Computed values

r²SCAN+rVV10 shifted to the HSE06 gap run on CH4N6 (P21/c) finished: refractive index at long wavelengths = 1.70, electronic permittivity = 2.89, refractive index at 589 nm = 1.73, birefringence at long wavelengths = 0.315, birefringence at 589 nm = 0.339, Abbe number = 39
r2SCAN meta-GGA run on Sc4Ta2In3N3 (C2/c) finished: resistivity times mean free path along worst axis = 132 ×10⁻¹⁶ Ω m²
r2SCAN meta-GGA run on La3N2Cl (P63/mmc) finished: width of hyperbolic range = 0.41 eV, mean interband ε2 from 800 to 2500 nm = 16
HSE06 hybrid DFT run on Na6OsO6 (R-3) finished: calculated band gap = 1.48 eV
r2SCAN meta-GGA run on Nb2Ru5Ge (Pbam) finished: states at the Fermi level = 0.65 per eV per atom
r²SCAN+rVV10 run on TlNdSiS4 (P21/m) finished: field gradient Vzz (Tl) = 6.20 ×10²¹ V/m², field gradient's asymmetry (Tl) = 0.46, field gradient Vzz (Si) = -1.17 ×10²¹ V/m², field gradient's asymmetry (Si) = 0.24
r2SCAN meta-GGA run on Mg2Ni2Cu (P4/mbm) finished: states at the Fermi level per eV per atom of its element (Ni 3d) = 0.28, states at the Fermi level per eV per atom of its element (Cu 3d) = 0.064
r2SCAN meta-GGA run on ScNiRuP2 (I-4m2) finished: nearest neighbours (P–P) = 2.19 Å, nearest neighbours (Ni–P) = 2.30 Å, nearest neighbours (Ru–P) = 2.30 Å, nearest neighbours (Sc–P) = 2.88 Å